Calculated properties

Compound; Space group; System; Method; Remark; Result
4H-metallic silver; -; [0001]–[11-20] shear strain: +1.5%; GGA-PBE; doubtful: the differences between the cells may be largely numerical noise or rounding; density of states within about 0.2 eV of the Fermi level 0.282 states/eV per atom
ScGaS3; P3m1; -; PBE+D3(BJ); -; "lattice constant a 3.688 Å; lattice constant c 8.885 Å; density 3.345 g/cm³; mean distance to the nearest neighbour 2.350 Å; longest distance from S to its first shell of neighbours 2.483 Å"
Ag2HfMoF12; Cmmm; ε_[010] = +2%, uniaxial; PBE0; doubtful: the step to a band edge, which was taken from another method's bands, may not hold here; calculated band gap 1.51 eV
wurtzite-derived magnesium germanium nitride; -; ε_[010] = +3%, uniaxial; GGA-PBEsol; -; volume 11.9 Å³/atom
Pb2SnTiO6; P4mm; -; r2SCAN meta-GGA; doubtful: it includes the strain energy of another functional's geometry; formation energy -2.03 eV/atom
hcp Ni; P63/mmc; -1.6% uniaxial strain along [1-100]; MEAM (force field); -; lowest optical phonon at the zone centre (negative if imaginary) 155.5 cm⁻¹
In2NAs; Cm; -; r²SCAN+rVV10; doubtful: it includes the strain energy of another functional's geometry; formation energy -0.08 eV/atom
NbVN2; Pmm2; -; GGA-PBEsol; without LO-TO splitting; highest zone-center phonon 631 cm-1
manganese thiophosphate; -; isolated sheet; HSEsol; not the ground state; largest spin moment on one atom 4.440 μB
Ag3CuCo2Sn2; Amm2; -; PET-OMat-S (machine-learned potential); -; volume 16.5 Å³/atom
Ag2In4Sn; I4mm; (100)-plane biaxial strain: +2.4%; GGA-PBEsol; -; "density of states within about 0.2 eV of the Fermi level 0.443 states/eV per atom; energy relative to the unstrained cell 5.733 meV/atom; mean in-plane stress, positive in tension 1.608 GPa"
RuGe; Pm-3m; -; DFT-LDA; -; "shear modulus (Hill average) 84.45 GPa; Young's modulus (Hill average) 227.8 GPa; elastic constant C11 458.3 GPa; elastic constant C12 147.9 GPa; elastic constant C44 54.80 GPa; Poisson's ratio (Hill average) 0.349"